First-principles data

surface reaction MoF5(ads) + SiI3(ads) → MoF4(ads) + SiFI3(ads) on Si-terminated tetragonal MoSi2(112); harmonic transition-state theory on r²SCAN+rVV10//rev-vdW-DF2 (remark: the same calculation in rev-vdW-DF2 missed its lab check on barriers; only an estimate, as no saddle converged); base-10 logarithm of the per-site forward rate constant in s⁻¹ at 200 °C and unit coverages -20.7; base-10 logarithm of the per-site forward rate constant in s⁻¹ at 300 °C and unit coverages -14.7; base-10 logarithm of the per-site forward rate constant in s⁻¹ at 400 °C and unit coverages -10.4
H⁻ production by DEA to gas-phase Mo(O)H with MoO as the neutral fragment; PBE0-D3(BJ)//ωB97X-D3(BJ) (remark: not checked against measurements); E$_{th}$ (thermochemical, 0 K) 2.25 eV